Calculated properties

PBEsol run on Sn2Si4CGe5 (#156) finished: DOS within ~0.4 eV of EF = 0.134 states/eV per atom
r²SCAN+rVV10 run on TaMo3N2 (#12) finished: DOS within ~0.4 eV of EF = 0.492 states/eV per atom
rev-vdW-DF2 run on AlB2N3 (#156), at 3 gigapascals finished: DOS within ~0.4 eV of EF = 0.284 states/eV per atom
optB88-vdW run on TiRu3O8 (#12), -3% uniaxial strain parallel to [001] finished: DOS within ~0.4 eV of EF = 0.709 states/eV per atom, E_strained − E_unstrained = 2.200 meV/atom, σ_uniaxial (tensile > 0) = -2.106 GPa